| compound | system | method | remark | energy relative to the bulk monoclinic (P21/c) phase and free H2O at 0 K [meV per cation] | energy of the crystal that it was cut from relative to the bulk monoclinic (P21/c) phase [meV per cation] |
|---|---|---|---|---|---|
| free-standing (100) slab of polar orthorhombic (Pca21) ZrO$_2$ with 8 cation layers | polar c axis, coverage of 2 H$_2$O per 26 Å² on each face | one-shot HSE06 on r2SCAN+rVV10 orbitals and geometries | not checked against measurements | 60.5 | 62.4 |
| a free-standing (010) film of 6 cation layers cut from polar orthorhombic (Pca21) Hf0.5Zr0.5O2 | polar axis c, Hf and Zr in alternate planes, with 1 H2O taken up on each face per 27 Å² cell | LDA on r2SCAN+rVV10 geometries | not checked against measurements | 231.5 | 43.3 |
| free-standing (100) slab of polar orthorhombic (Pca21) HfO$_2$ with 2 cation layers | polar c axis, coverage of 2 H$_2$O per 25 Å² on each face | r2SCAN+rVV10 | not checked against measurements | -6.2 | 44.8 |